DFT results

rVV10 run on Al₄NiCo₃ (space group P3m1) finished: c13 = 92.45 GPa, c33 = 187.4 GPa, c44 = 40.74 GPa, maximum local spin moment = 1.344 μB, Hill-averaged Poisson ratio = 0.338, longitudinal wave velocity of the polycrystalline aggregate = 5.871 km s⁻¹
DD-r2SCANH run on K2NiH4 (space group I4/mmm) finished: theoretical direct band gap = 4.832 eV
DFT (r2SCAN) run on ordered In₀.₇₅Al₀.₂₅P (space group R-3m), [0001] axis strained uniaxially by +3% finished: longitudinal stress in uniaxial tension (+) or compression (−) = 3.175 GPa
DFT (r2SCAN) run on double perovskite barium manganese tungstate (remark: not the ground state) finished: average volume per atom = 13.9 Å3/atom
DD-r2SCANH run on Al₂BaGeO₆ (space group R-3) finished: theoretical direct band gap = 7.494 eV
HSE06+D3(BJ) run on C₁₀H₄P₂S₂ (space group P2₁/c) finished: average volume per atom = 11.5 Å3/atom
DFT (LDA) run on anti-CdI2-type Ti2O (space group P-3m1), +6.75% shear strain between [0001] and [1-100] finished: near-Fermi-level density of states (DOS, window half-width ≈ 0.2 eV) = 0.396 states/eV per atom, ⟨vF⟩ = 3.569 10⁵ m/s, elastic strain energy = 15.21 meV/atom, tangential stress = 4.852 GPa
rVV10 run on tin monosulfide (space group P2₁/m) finished: conduction-band effective mass = 0.24 m₀; vs experimental value: SnS (orthorhombic, Pnma): electron mass 0.45 m_e (density-of-states)